First-principles data

According to DFT-r2SCAN, Ag2K4Te3 (Cmcm) has a density of 3.32 g cm⁻³, an energy relative to competing phases of 103 meV per atom and a crystal binding energy relative to isolated atoms of 2.59 eV per atom.
At the r²SCAN+U+rVV10 level, H6MnNiO6 (P1) shows a density of 3.31 g cm⁻³ and an energy relative to competing phases of 23 meV per atom.
At the r²SCAN+rVV10 level, Bi2O5Si2 (C2) shows a density of 5.73 g cm⁻³, an energy relative to competing phases of 186 meV per atom and a crystal binding energy relative to isolated atoms of 5.34 eV per atom.
Experiment gives HgReO4 (phase not stated) a density of 7.23 g/cm³. According to r²SCAN+rVV10, mercury(I) perrhenate (R-3m) has a density of 6.71 g cm⁻³, an energy relative to competing phases of 74 meV per atom and a crystal binding energy relative to isolated atoms of 4.71 eV per atom.
According to DFT-r2SCAN, Co2KSb2 (I4/mmm) has a density of 5.96 g cm⁻³ and a crystal binding energy relative to isolated atoms of 3.10 eV per atom.
When Cl6FeK3Na (rinneite, R-3c) is measured, the density is 2.34 g/cm³. At the r²SCAN+U+rVV10 level, Cl6FeK3Na (P21/m) shows a density of 1.54 g cm⁻³ and an energy relative to competing phases of 126 meV per atom.
At the DFT-r2SCAN level, CaHfN2 (P4/nmm) shows a density of 6.52 g cm⁻³, an energy relative to competing phases of 202 meV per atom and a crystal binding energy relative to isolated atoms of 6.12 eV per atom.
According to DFT-r2SCAN, Au15K2Pb2 (R-3m) has a density of 14.35 g cm⁻³, an energy relative to competing phases of 44 meV per atom, a crystal binding energy relative to isolated atoms of 3.22 eV per atom and a DOS at E_F of 0.32 per eV per atom.
At the r²SCAN+rVV10 level, anti-Ruddlesden-Popper Ca4OSb2 shows a density of 3.95 g cm⁻³, an energy relative to competing phases of -74 meV per atom and a crystal binding energy relative to isolated atoms of 4.35 eV per atom.
According to DFT-r2SCAN, AlF5Li2 (P-3) has a density of 3.03 g cm⁻³, an energy relative to competing phases of 39 meV per atom and a crystal binding energy relative to isolated atoms of 4.90 eV per atom.
According to DFT-PBE, B2C4Ti5 (R-3m) has a density of 4.55 g cm⁻³, an energy relative to competing phases of 226 meV per atom, a crystal binding energy relative to isolated atoms of 7.06 eV per atom and a DOS at E_F of 0.46 per eV per atom.
At the DFT-PBE level, KLu2F7 (Cmmm) shows a density of 5.16 g cm⁻³, an energy relative to competing phases of -7 meV per atom and a crystal binding energy relative to isolated atoms of 5.55 eV per atom.
According to DFT-r2SCAN, CoGdSi2 (Cmcm) has a density of 6.92 g cm⁻³, an energy relative to competing phases of -10 meV per atom, a crystal binding energy relative to isolated atoms of 5.24 eV per atom and a DOS at E_F of 0.41 per eV per atom.
At the DFT-PBE level, AgCl6CrCu2 (R-3) shows a density of 3.81 g cm⁻³, an energy relative to competing phases of 39 meV per atom and a crystal binding energy relative to isolated atoms of 2.94 eV per atom.
At the DFT-r2SCAN level, vacancy-ordered double perovskite rubidium hexaiodotellurate (P4/mnc) shows a density of 4.35 g cm⁻³, an energy relative to competing phases of -47 meV per atom and a crystal binding energy relative to isolated atoms of 2.15 eV per atom.
According to r²SCAN+rVV10, K2Sn2Se5 (C2/c) has a density of 4.42 g cm⁻³, an energy relative to competing phases of -7 meV per atom and a crystal binding energy relative to isolated atoms of 3.34 eV per atom.
At the r²SCAN+rVV10 level, BiIMgO2 (P4mm) shows a density of 6.29 g cm⁻³, an energy relative to competing phases of 106 meV per atom and a crystal binding energy relative to isolated atoms of 4.07 eV per atom.
According to r²SCAN+rVV10, Eu3SnO (Pm-3m) has a density of 7.98 g cm⁻³, an energy relative to competing phases of -86 meV per atom, a crystal binding energy relative to isolated atoms of 4.50 eV per atom and a DOS at E_F of 0.50 per eV per atom.
At the r²SCAN+U level, Ca2CrFeO5 (Ima2) shows a density of 4.06 g cm⁻³ and an energy relative to competing phases of 10 meV per atom.
According to DFT-r2SCAN, LaRhIrSnGe (P4/nmm) has a density of 10.33 g cm⁻³, a crystal binding energy relative to isolated atoms of 5.58 eV per atom and a DOS at E_F of 0.524 per eV per atom.
At the DFT-r2SCAN level, Mg2(SO4)(TeO3) (P1) shows a density of 3.43 g cm⁻³ and a crystal binding energy relative to isolated atoms of 4.55 eV per atom.
At the DFT-r2SCAN level, LiTl(CO3)2 (R-3) shows a density of 5.31 g cm⁻³, an energy relative to competing phases of -56 meV per atom and a crystal binding energy relative to isolated atoms of 5.07 eV per atom.
According to DFT-PBE, CsZn2F5 (I41md) has a density of 4.07 g cm⁻³, an energy relative to competing phases of 29 meV per atom and a crystal binding energy relative to isolated atoms of 3.49 eV per atom.
At the r²SCAN+rVV10 level, EuBi3O4Br4 (P4mm) shows a density of 7.76 g cm⁻³, an energy relative to competing phases of 3 meV per atom, a crystal binding energy relative to isolated atoms of 3.93 eV per atom and a DOS at E_F of 0.22 per eV per atom.
As measured, Mn2(SO4)3 (phase not stated) has a density of 3.24 g/cm³ (given as specific gravity). According to r²SCAN+U, Mn2(SO4)3 (P1) has a density of 3.03 g cm⁻³.
At the DFT-r2SCAN level, Ba4N2Te (P2/m) shows a density of 4.88 g cm⁻³ and a crystal binding energy relative to isolated atoms of 3.83 eV per atom.
According to DFT-r2SCAN, C2ScV (R-3m) (spin-restricted) has a density of 4.77 g cm⁻³, a crystal binding energy relative to isolated atoms of 6.55 eV per atom and a DOS at E_F of 0.18 per eV per atom.
According to DFT-r2SCAN, RuSeTe (Pmn21) has a density of 8.20 g cm⁻³, an energy relative to competing phases of 26 meV per atom and a crystal binding energy relative to isolated atoms of 4.13 eV per atom.
At the DFT-r2SCAN level, T2-MgAl2C2 (P-3m1) shows a density of 2.99 g cm⁻³ and an energy relative to competing phases of -38 meV per atom.
At the DFT-r2SCAN level, B6Co12La (R-3m) shows a density of 7.97 g cm⁻³, an energy relative to competing phases of -2 meV per atom, a crystal binding energy relative to isolated atoms of 5.39 eV per atom and a DOS at E_F of 0.53 per eV per atom.
According to DFT-r2SCAN, Co2MnTa (P4/mmm) has a density of 11.06 g cm⁻³, an energy relative to competing phases of 45 meV per atom, a crystal binding energy relative to isolated atoms of 5.40 eV per atom and a DOS at E_F of 0.42 per eV per atom.
According to DFT-r2SCAN, F2FeO3Ru (P-1) has a density of 5.26 g cm⁻³, an energy relative to competing phases of 67 meV per atom and a crystal binding energy relative to isolated atoms of 4.69 eV per atom.